First-principles data

Compound  System  Method  Remark  Result
reaction Rh(C2H4)2(acac)* → Rh(CH3C(O)CHC(CH2)O)(C2H4)2* + H* on Rh(111) precovered with 11.4 Al per nm²  1.57 nm² cell, acac: acetylacetonate  harmonic transition-state theory on optB88-vdW//rev-vdW-DF2  the same calculation in rev-vdW-DF2 missed its lab check on clean surfaces' barriers; the layer has a lower arrangement that the search missed; the barrier may be far too high, as the path may not begin at the reactant's lowest pose; the surface itself rearranges; the search may have missed a lower arrangement of the layer; may be too fast, as any rise to the separated fragments isn't counted  log10 of the reactive uptake coefficient per gas-surface collision at T = 300 °C 0.0
surface reaction H2O* → OH* + H* on the (0001) face of ruthenium at an initial methylcyclopentadienyl (MeCp) coverage of 1.9 nm⁻²  1.59 nm² cell  harmonic transition-state theory on r²SCAN+rVV10//rev-vdW-DF2  the same calculation in rev-vdW-DF2 missed its lab check on clean surfaces' barriers; any barrier to entering the layer is left out  log10 of the reactive uptake coefficient at 300 °C, excluding site blocking by the layer -1.8
reaction Ir(cod)(Cp)* → Ir(cod)* + (Cp)* on Ir(211) precovered with 7.7 O per nm²  1.82 nm² cell, cod: 1,5-cyclooctadiene  harmonic transition-state theory on optB88-vdW//rev-vdW-DF2  the same calculation in rev-vdW-DF2 missed its lab check on clean surfaces' barriers; any barrier to entering the layer is left out; DFT didn't follow the whole path; may be too fast, as any rise to the separated fragments isn't counted  log10 of the reactive uptake coefficient at 300 °C, excluding site blocking by the layer 0.0
CH3OH(ads) → CH2OH(ads) + H(ads) on Mo(110) at a CH2CHCHCH2 precoverage of 1.8 nm⁻²  1.12 nm² cell  harmonic transition-state theory on optB88-vdW//rev-vdW-DF2  the same calculation in rev-vdW-DF2 missed its lab check on clean surfaces' barriers; the layer has a lower arrangement that the search missed; any barrier to entering the layer is left out  log10 of the reactive uptake coefficient at 300 °C, excluding site blocking by the layer -4.0